Computed values

Compound	System	Theory	Remark	BE(Ge 3d5/2) relative to E_vac of the surface prior to adsorption (single-line experimental calibration) [eV]	Germanium 3d5/2 core-electron binding energy shift (ΔCEBE) from the same level in the substrate [eV]	Ge 3d5/2 BE shift from the substrate line (initial-state part only) [eV]	Final-state contribution to the Ge 3d5/2 core-level shift relative to the substrate peak [eV]
clean (100) surface of germanium with p(2×2) ordering of buckled dimers	surface Ge atom (bonded to 3 Ge, and to O of the adsorbate; 0.5 Å below the adsorbate-free surface's top heavy atom) beside the adsorbed product of the step MoO2Cl* → MoO2* + Cl* (earlier: MoO2Cl2 dissociates at its bond to Cl), surface coverage 0.78 nm⁻²	r2SCAN ΔSCF on r2SCAN+rVV10 geometries	its lab check passed, but had no case like this; a 3p hole stands in for the 3d one; the product may have lower forms	34.19	0.39	0.21	0.18